MgFe4Ge2 (P42/mnm) | DFT-PBE | energy of formation: -0.05 eV per atom